HISS run on monoclinic HfO2, rhenium replacing hafnium (ReHf), net spin moment: 2 μB for charge +1, 3 μB for charge 0 finished: ΔQ (+1/0) = 4.16 amu^½ Å, largest atomic displacement between the +1 and 0 charge states = 0.40 Å